Within TASK, interstitial O near the interface of orthorhombic HfO2(100) on amorphous SiO2 (0.5 Å into the amorphous SiO2 from interface 1, bonded to 1 Hf + 1 O at charge +1, bonded to 1 Hf + 1 Si at charge -2) (remark: one site in one model; a metastable level in HSE06; the same calculation in HSE06 missed its lab check) is found to have a transition level above valence band of orthorhombic HfO2 (+1/0) of 1.37 eV, a transition level above valence band of orthorhombic HfO2 (0/-1) of 1.74 eV and a transition level above valence band of orthorhombic HfO2 (-1/-2) of 0.61 eV.